According to PBEsol, Co3Ga2Al (space group I4/mmm) (I4/mmm order with 56% unlike pairs) has a theoretical bandgap of 0.00 eV.

At the HSE03 level, ScFeC2 (space group Amm2) (on the lattice of ErFeC2) shows a theoretical bandgap of 0.00 eV.

At the PBEsol+DMFT level, Sn2FeTe2F2 (space group P-4m2) shows a theoretical bandgap of 0.00 eV.

According to HSE06, PbCd2STe2 (space group Imm2) (+0.5% biaxial strain in the (001) plane) has a theoretical bandgap of 1.64 eV.

At the AM05 level, Li2KICl2 (space group I-42m) (on the lattice of Li2TlICl2) shows a theoretical bandgap of 4.47 eV.

At the GW (G0W0 from HSE06) level, MgPbSnTe3 (space group P3m1) shows a theoretical bandgap of 0.51 eV.

At the HSE06 level, Ni2MnFe (space group P4/mmm) shows a theoretical bandgap of 0.00 eV.

According to r2SCAN, Ag9InSn2 (space group P-6m2) (+1.5% biaxial strain in the (0001) plane) has a theoretical bandgap of 0.00 eV.

At the HSE06 level, Ru2Rh2Cu2AlGa (space group P4mm) shows a theoretical bandgap of 0.00 eV.

According to PBEsol, TaNbCo2Si4 (space group P-4m2) has a theoretical bandgap of 0.00 eV.

According to PBEsol, GeSiC (space group I-4m2) has a theoretical bandgap of 0.00 eV.

At the r2SCAN+SOC level, K2TaBr6 (space group Fm-3m) shows a theoretical bandgap of 0.00 eV.